| Crystal | Space group | Case | lab value | Functional | Result |
|---|---|---|---|---|---|
| BaNb2O6 | Pbcn | - | BaNb2O6 (orthorhombic): density 5.44 g/cm³ (298 K) | DFT-r2SCAN | density 5.263 g/cm3; average nearest-neighbor distance 1.941 Å; a-axis lattice constant 15.95 Å; cell parameter along the b axis 6.229 Å; lattice parameter c 5.326 Å; ⟨dNN⟩ (Ba site, 6-fold coordination) 2.685 Å |
| Mo2NbTe6 | C2/m | - | - | rVV10 | density 7.077 g/cm3; average nearest-neighbor distance 2.763 Å; a-axis lattice constant 17.82 Å; cell parameter along the b axis 3.615 Å; lattice parameter c 8.320 Å; β (conventional cell) 113.1 degrees |
| Ni4Al5 | I4/mmm | - | - | DFT-r2SCAN | density 5.489 g/cm3; average nearest-neighbor distance 2.493 Å; a-axis lattice constant 7.649 Å; lattice parameter c 3.823 Å; ⟨dNN⟩ (Al site, 12-fold coordination) 2.596 Å |
| Mo15Ta | Pm-3m | +1% biaxial strain in the (001) plane | - | DFT-r2SCAN | density 10.52 g/cm3; average nearest-neighbor distance 2.740 Å; minimum first-shell distance around Ta 2.765 Å; longest center-to-vertex distance in the Ta coordination polyhedron 2.765 Å; perpendicular strain ε⊥ along the (001) normal -0.554 % |